Relaxed structures from a DFT study of interstitial N at the C core of the Lomer edge dislocation in SiC (F-43m)

They can include metastable forms and reference structures, such as a clean host or a free molecule. Learned potentials proposed many of the starting structures, and made any amorphous part.

The defect in the dipole's cell (C280NSi280, charge +1), relaxed in r2SCAN with forces of up to 0.16 eV/Å left:
561
Lattice="15.3561 -15.482 -1.5404 15.3562 15.482 1.5401 0 0 12.3218" pbc="T T T"
Si 15.316 -13.821 0
C 13.917 -12.653 0
C 16.97 -12.725 0
Si 15.75 -9.397 0
Si 18.83 -9.444 0
Si 12.74 -9.319 0.001
Si 9.727 -9.213 -0.002
C 20.435 -8.355 0
C 14.279 -8.263 0
C 17.317 -8.303 0
C 8.188 -8.199 -0.001
C 11.27 -8.211 -0.001
Si 6.653 -5.161 0.001
Si 9.728 -5.163 0.001
Si 12.736 -5.072 0
Si 15.735 -4.986 -0.001
Si 18.829 -4.95 -0.002
Si 21.985 -4.894 0.003
Si 25.144 -4.904 0.01
C 8.191 -4.177 0.001
C 5.183 -4.058 0.001
C 11.2 -4.059 0.001
C 14.168 -3.903 0
C 17.224 -3.853 -0.002
C 20.351 -3.793 -0.001
C 26.759 -3.797 0.002
C 23.581 -3.735 0.018
Si 7.039 -1.039 0.001
Si 9.337 -1.04 0.001
Si 4.18 -0.677 0.001
Si 12.193 -0.675 0.002
Si 1.13 -0.582 0.001
Si 15.24 -0.574 0.004
Si 18.342 -0.499 0.004
Si 28.739 -0.517 0
Si 21.584 -0.391 -0.019
Si 25.548 -0.373 -0.002
C 15.069 -14.907 1.541
Si 14.076 -11.565 1.54
Si 17.125 -11.632 1.54
C 18.761 -10.561 1.54
C 15.666 -10.489 1.54
C 12.679 -10.375 1.54
Si 8.189 -7.186 1.541
Si 11.273 -7.19 1.54
Si 14.29 -7.195 1.54
Si 17.328 -7.192 1.54
Si 20.438 -7.208 1.54
Si 23.55 -7.216 1.542
C 6.645 -6.176 1.541
C 9.736 -6.179 1.541
C 12.779 -6.119 1.54
C 15.792 -6.078 1.54
C 18.871 -6.073 1.539
C 21.993 -6.042 1.542
Si 8.19 -3.174 1.541
Si 5.253 -3.016 1.541
Si 11.125 -3.017 1.541
Si 14.04 -2.819 1.541
Si 17.096 -2.754 1.541
Si 20.26 -2.669 1.538
Si 26.84 -2.671 1.54
Si 23.564 -2.554 1.54
C 6.774 -2.048 1.541
C 9.606 -2.048 1.541
C 3.933 -1.758 1.541
C 12.446 -1.757 1.541
C 15.464 -1.665 1.54
C 18.558 -1.607 1.535
C 28.532 -1.613 1.54
C 21.773 -1.488 1.534
C 25.322 -1.487 1.539
Si 6.235 1.434 1.541
Si 10.137 1.436 1.541
Si 3.049 1.597 1.541
Si 13.32 1.603 1.543
Si 16.407 1.676 1.547
Si 27.651 1.756 1.54
Si 22.251 2.076 1.537
Si 24.833 2.079 1.539
C 8.189 2.408 1.541
C 4.781 2.655 1.541
C 11.593 2.656 1.541
C 14.755 2.765 1.542
C 17.803 2.846 1.547
C 20.698 3.046 1.542
C 26.386 3.044 1.54
C 23.539 3.313 1.537
Si 6.624 5.942 1.541
Si 9.755 5.943 1.542
Si 12.9 6.045 1.544
Si 18.995 6.173 1.546
Si 22.003 6.274 1.541
C 8.191 7.106 1.541
C 11.301 7.127 1.543
C 14.41 7.19 1.547
C 17.454 7.224 1.544
C 20.464 7.277 1.542
Si 19.001 10.412 1.541
Si 12.919 10.533 1.542
Si 16.005 10.496 1.542
C 14.523 11.622 1.541
C 17.572 11.577 1.541
Si 19.428 1.766 1.553
Si 15.97 6.108 1.552
Si 15.316 -13.821 3.081
C 13.918 -12.653 3.081
C 16.97 -12.725 3.081
Si 15.75 -9.397 3.08
Si 18.829 -9.444 3.08
Si 12.74 -9.319 3.08
Si 9.728 -9.213 3.081
C 20.434 -8.355 3.08
C 14.28 -8.262 3.08
C 17.316 -8.302 3.08
C 8.188 -8.2 3.083
C 11.27 -8.211 3.081
Si 6.652 -5.161 3.082
Si 9.727 -5.163 3.081
Si 12.735 -5.072 3.081
Si 15.733 -4.986 3.081
Si 18.823 -4.949 3.08
Si 21.972 -4.885 3.079
Si 25.132 -4.89 3.08
C 8.191 -4.176 3.081
C 5.182 -4.058 3.082
C 11.199 -4.059 3.081
C 14.166 -3.904 3.081
C 17.217 -3.856 3.081
C 20.342 -3.792 3.079
C 26.752 -3.793 3.08
C 23.552 -3.703 3.079
Si 7.039 -1.039 3.081
Si 9.338 -1.039 3.081
Si 4.179 -0.677 3.081
Si 12.195 -0.675 3.081
Si 1.128 -0.582 3.081
Si 15.245 -0.578 3.081
Si 18.35 -0.513 3.079
Si 28.737 -0.517 3.08
Si 21.554 -0.372 3.076
Si 25.542 -0.37 3.079
C 5.899 0.377 3.081
C 10.478 0.378 3.081
C 2.8 0.515 3.081
C 13.574 0.518 3.081
C 16.661 0.582 3.081
C 19.756 0.673 3.08
C 27.328 0.67 3.08
C 22.725 1.061 3.077
C 24.363 1.062 3.079
Si 8.188 3.575 3.081
Si 4.908 3.76 3.081
Si 11.466 3.762 3.081
Si 14.603 3.859 3.082
Si 17.65 3.933 3.084
Si 20.608 4.103 3.081
Si 26.48 4.097 3.08
Si 23.544 4.28 3.079
C 6.598 4.781 3.081
C 9.78 4.781 3.081
C 12.97 4.923 3.082
C 16.06 5.004 3.084
C 19.054 5.112 3.083
C 22.014 5.266 3.081
C 25.073 5.263 3.08
Si 11.303 8.273 3.084
Si 14.404 8.3 3.083
Si 17.447 8.294 3.083
Si 20.463 8.299 3.082
C 9.754 9.432 3.086
C 12.865 9.41 3.083
C 15.946 9.404 3.082
C 18.958 9.366 3.082
Si 14.641 12.724 3.081
Si 17.694 12.662 3.081
C 16.27 13.812 3.081
C 15.07 -14.906 4.621
Si 14.076 -11.564 4.62
Si 17.125 -11.632 4.621
C 18.761 -10.561 4.621
C 15.667 -10.489 4.621
C 12.68 -10.373 4.619
Si 8.189 -7.185 4.622
Si 11.273 -7.189 4.622
Si 14.29 -7.195 4.622
Si 17.328 -7.192 4.621
Si 20.438 -7.208 4.62
Si 23.55 -7.216 4.618
C 6.644 -6.176 4.622
C 9.736 -6.178 4.622
C 12.78 -6.118 4.622
C 15.792 -6.077 4.623
C 18.871 -6.073 4.621
C 21.993 -6.042 4.617
Si 8.19 -3.174 4.621
Si 5.253 -3.015 4.622
Si 11.125 -3.017 4.621
Si 14.04 -2.819 4.621
Si 17.096 -2.755 4.62
Si 20.261 -2.67 4.619
Si 26.84 -2.671 4.62
Si 23.565 -2.554 4.616
C 6.774 -2.048 4.622
C 9.606 -2.048 4.621
C 3.933 -1.758 4.622
C 12.446 -1.756 4.622
C 15.464 -1.665 4.623
C 18.559 -1.608 4.624
C 28.533 -1.612 4.621
C 21.775 -1.49 4.616
C 25.322 -1.486 4.62
Si 6.235 1.434 4.621
Si 10.137 1.436 4.621
Si 3.049 1.597 4.621
Si 13.321 1.602 4.62
Si 16.409 1.673 4.617
Si 19.433 1.763 4.609
Si 27.652 1.756 4.62
Si 22.254 2.076 4.616
Si 24.835 2.08 4.619
C 8.19 2.407 4.621
C 4.781 2.655 4.621
C 11.594 2.656 4.621
C 14.757 2.763 4.622
C 17.806 2.842 4.621
C 20.7 3.045 4.621
C 26.387 3.045 4.62
C 23.541 3.313 4.62
Si 6.624 5.941 4.621
Si 9.755 5.942 4.62
Si 12.902 6.043 4.62
Si 15.973 6.105 4.615
Si 18.995 6.171 4.62
Si 22.002 6.272 4.622
C 8.19 7.105 4.62
C 11.303 7.124 4.621
C 14.412 7.188 4.619
C 17.455 7.222 4.622
C 20.464 7.276 4.622
Si 19 10.413 4.622
Si 12.915 10.535 4.621
Si 16.003 10.497 4.622
C 14.52 11.623 4.622
C 17.571 11.577 4.622
C 23.58 -3.733 6.141
Si 17.618 3.967 6.134
Si 15.318 -13.82 6.161
C 13.919 -12.652 6.161
C 16.971 -12.725 6.161
Si 15.75 -9.397 6.161
Si 18.83 -9.444 6.161
Si 12.739 -9.32 6.161
Si 9.726 -9.213 6.162
C 20.435 -8.355 6.16
C 14.279 -8.263 6.161
C 17.316 -8.303 6.161
C 8.186 -8.2 6.162
C 11.269 -8.212 6.162
Si 6.652 -5.161 6.162
Si 9.728 -5.162 6.161
Si 12.737 -5.072 6.162
Si 15.736 -4.985 6.164
Si 18.829 -4.95 6.162
Si 21.984 -4.894 6.156
Si 25.144 -4.903 6.15
C 8.191 -4.176 6.162
C 5.182 -4.058 6.162
C 11.2 -4.059 6.162
C 14.169 -3.903 6.163
C 17.225 -3.851 6.164
C 20.351 -3.792 6.16
C 26.76 -3.798 6.159
Si 7.039 -1.039 6.162
Si 9.338 -1.04 6.161
Si 4.18 -0.677 6.162
Si 12.194 -0.675 6.161
Si 1.13 -0.582 6.161
Si 15.242 -0.576 6.159
Si 18.346 -0.505 6.155
Si 28.74 -0.517 6.161
Si 21.592 -0.393 6.164
Si 25.549 -0.372 6.16
C 5.899 0.377 6.162
C 10.477 0.378 6.162
C 2.801 0.515 6.162
C 13.572 0.52 6.162
C 16.656 0.589 6.164
C 19.748 0.679 6.162
C 27.331 0.67 6.161
C 22.734 1.052 6.152
C 24.368 1.06 6.162
Si 8.187 3.575 6.161
Si 4.908 3.76 6.161
Si 11.462 3.763 6.16
Si 14.592 3.866 6.155
Si 20.606 4.098 6.159
Si 26.483 4.101 6.157
Si 23.54 4.275 6.163
C 6.597 4.78 6.161
C 9.778 4.781 6.161
C 12.964 4.926 6.16
C 16.042 5.02 6.15
C 19.051 5.111 6.161
C 22.011 5.261 6.166
C 25.069 5.261 6.163
Si 11.303 8.272 6.158
Si 14.405 8.296 6.16
Si 17.446 8.292 6.161
Si 20.462 8.298 6.162
C 9.754 9.432 6.155
C 12.866 9.408 6.16
C 15.946 9.402 6.162
C 18.957 9.365 6.162
Si 14.641 12.724 6.162
Si 17.694 12.662 6.162
C 16.27 13.812 6.162
Si 19.29 1.869 7.571
C 15.076 -14.906 7.701
Si 14.075 -11.564 7.701
Si 17.125 -11.632 7.701
C 18.761 -10.561 7.701
C 15.666 -10.489 7.701
C 12.678 -10.374 7.701
Si 8.188 -7.184 7.701
Si 11.273 -7.189 7.702
Si 14.29 -7.196 7.702
Si 17.329 -7.193 7.701
Si 20.441 -7.209 7.7
C 6.643 -6.177 7.702
C 9.736 -6.178 7.702
C 12.78 -6.119 7.702
C 15.793 -6.079 7.702
C 18.874 -6.074 7.701
C 21.999 -6.044 7.698
Si 8.191 -3.174 7.702
Si 5.254 -3.016 7.702
Si 11.126 -3.017 7.702
Si 14.041 -2.82 7.702
Si 17.103 -2.756 7.702
Si 20.309 -2.684 7.704
Si 26.854 -2.676 7.7
Si 23.614 -2.606 7.672
C 6.775 -2.048 7.702
C 9.607 -2.048 7.702
C 3.935 -1.758 7.702
C 12.448 -1.756 7.702
C 15.468 -1.659 7.706
C 18.579 -1.577 7.715
C 21.905 -1.582 7.66
C 28.541 -1.614 7.701
C 25.34 -1.494 7.698
Si 6.235 1.434 7.701
Si 10.132 1.436 7.701
Si 3.05 1.597 7.701
Si 13.307 1.607 7.698
Si 16.369 1.698 7.68
Si 27.655 1.757 7.7
Si 22.254 2.032 7.701
Si 24.845 2.088 7.693
C 8.189 2.407 7.702
C 4.781 2.655 7.702
C 11.587 2.657 7.702
C 14.736 2.773 7.701
C 17.734 2.906 7.672
C 20.686 3.016 7.715
C 26.393 3.052 7.697
C 23.524 3.3 7.703
Si 6.624 5.941 7.701
Si 9.754 5.943 7.7
Si 12.898 6.045 7.7
Si 15.97 6.105 7.698
Si 18.991 6.17 7.7
Si 22 6.272 7.704
C 8.191 7.106 7.7
C 11.3 7.126 7.7
C 14.41 7.187 7.7
C 17.452 7.221 7.701
C 20.461 7.274 7.702
Si 19 10.412 7.702
Si 12.92 10.532 7.7
Si 16.005 10.495 7.702
C 14.523 11.622 7.701
C 17.572 11.577 7.702
Si 15.318 -13.82 9.242
C 13.918 -12.652 9.242
C 16.97 -12.725 9.242
Si 15.75 -9.397 9.242
Si 18.83 -9.444 9.241
Si 12.739 -9.32 9.242
Si 9.726 -9.213 9.24
C 20.436 -8.355 9.241
C 14.279 -8.264 9.242
C 17.317 -8.303 9.241
C 8.186 -8.199 9.24
C 11.269 -8.212 9.241
Si 6.653 -5.161 9.242
Si 9.728 -5.162 9.242
Si 12.737 -5.072 9.242
Si 15.737 -4.988 9.242
Si 18.832 -4.952 9.241
Si 21.995 -4.898 9.24
Si 25.148 -4.903 9.24
C 8.191 -4.177 9.242
C 5.182 -4.058 9.242
C 11.201 -4.059 9.242
C 14.17 -3.904 9.242
C 17.227 -3.853 9.242
C 20.363 -3.799 9.239
C 26.764 -3.799 9.241
C 23.586 -3.729 9.239
Si 7.039 -1.039 9.242
Si 9.338 -1.041 9.242
Si 4.181 -0.677 9.242
Si 12.19 -0.677 9.242
Si 1.134 -0.583 9.242
Si 15.218 -0.579 9.244
Si 21.92 -0.593 9.235
Si 18.2 -0.549 9.241
Si 28.753 -0.518 9.241
Si 25.585 -0.375 9.241
C 5.9 0.377 9.242
C 10.476 0.379 9.242
C 2.803 0.515 9.242
C 13.568 0.526 9.243
C 16.626 0.621 9.245
C 27.348 0.67 9.241
C 22.831 1.01 9.23
C 24.446 1.081 9.241
Si 8.187 3.576 9.242
Si 4.908 3.76 9.242
Si 11.459 3.764 9.242
Si 14.585 3.868 9.243
Si 17.617 3.969 9.245
Si 20.594 4.096 9.245
Si 26.48 4.099 9.241
Si 23.534 4.272 9.241
C 6.598 4.781 9.241
C 9.777 4.782 9.242
C 12.96 4.928 9.242
C 16.039 5.018 9.243
C 19.045 5.112 9.243
C 22.004 5.259 9.241
C 25.065 5.258 9.241
Si 8.198 8.265 9.24
Si 11.304 8.272 9.24
Si 14.406 8.295 9.242
Si 17.445 8.29 9.243
Si 20.461 8.297 9.242
C 9.757 9.432 9.238
C 12.868 9.407 9.241
C 15.946 9.401 9.242
C 18.956 9.364 9.242
Si 14.646 12.722 9.242
Si 17.697 12.661 9.242
C 16.274 13.812 9.242
C 19.442 1.006 9.256
N 20.47 0.247 9.387
C 15.07 -14.906 10.782
Si 14.076 -11.564 10.783
Si 17.125 -11.632 10.782
C 18.762 -10.561 10.782
C 15.666 -10.489 10.782
C 12.679 -10.374 10.783
Si 8.189 -7.185 10.781
Si 11.273 -7.189 10.781
Si 14.29 -7.196 10.782
Si 17.329 -7.193 10.781
Si 20.442 -7.209 10.781
C 6.644 -6.177 10.782
C 9.736 -6.178 10.782
C 12.78 -6.119 10.782
C 15.793 -6.079 10.781
C 18.874 -6.074 10.781
C 21.999 -6.044 10.782
Si 8.19 -3.174 10.782
Si 5.255 -3.016 10.782
Si 11.126 -3.017 10.783
Si 14.04 -2.82 10.783
Si 17.101 -2.757 10.784
Si 20.311 -2.685 10.775
Si 26.854 -2.675 10.782
Si 23.614 -2.61 10.807
C 6.775 -2.048 10.782
C 9.607 -2.048 10.783
C 3.935 -1.758 10.782
C 12.447 -1.756 10.782
C 15.466 -1.66 10.781
C 18.571 -1.579 10.769
C 21.918 -1.592 10.813
C 28.541 -1.613 10.781
C 25.341 -1.495 10.782
Si 6.235 1.434 10.782
Si 10.131 1.437 10.783
Si 3.05 1.597 10.782
Si 13.305 1.608 10.787
Si 16.366 1.703 10.809
Si 27.654 1.757 10.783
Si 22.241 2.028 10.771
Si 24.841 2.088 10.788
C 8.189 2.407 10.782
C 4.781 2.655 10.782
C 11.586 2.658 10.783
C 14.732 2.776 10.786
C 17.718 2.924 10.825
C 20.682 3.029 10.777
C 26.39 3.052 10.785
C 23.518 3.297 10.775
Si 6.625 5.941 10.782
Si 9.754 5.943 10.782
Si 12.898 6.045 10.784
Si 15.969 6.105 10.789
Si 18.991 6.17 10.786
Si 22 6.272 10.78
C 8.191 7.106 10.782
C 11.3 7.127 10.782
C 14.41 7.187 10.784
C 17.452 7.221 10.784
C 20.461 7.274 10.782
Si 19.001 10.412 10.783
Si 12.922 10.531 10.782
Si 16.006 10.495 10.783
C 14.525 11.622 10.782
C 17.573 11.576 10.783
Si 19.275 1.897 10.915
C 5.899 0.377 12.322
C 10.476 0.378 12.323
C 2.801 0.515 12.322
C 13.57 0.521 12.323
C 16.651 0.592 12.322
C 19.734 0.692 12.322
C 27.33 0.67 12.321
C 22.73 1.052 12.321
C 24.365 1.059 12.318
Si 8.187 3.576 12.323
Si 4.908 3.76 12.322
Si 11.461 3.764 12.325
Si 14.589 3.869 12.332
Si 20.605 4.103 12.328
Si 26.481 4.1 12.324
Si 23.537 4.274 12.316
C 6.598 4.781 12.322
C 9.777 4.782 12.323
C 12.961 4.928 12.325
C 16.037 5.026 12.34
C 19.049 5.115 12.328
C 22.011 5.265 12.32
C 25.068 5.259 12.318
Si 8.198 8.265 12.323
Si 11.304 8.273 12.324
Si 14.406 8.296 12.326
Si 17.446 8.291 12.325
Si 20.462 8.298 12.323
C 9.757 9.433 12.325
C 12.868 9.408 12.324
C 15.946 9.402 12.324
C 18.957 9.365 12.323
Si 14.646 12.723 12.323
Si 17.697 12.661 12.323
C 16.274 13.812 12.322
Si 17.611 3.976 12.359
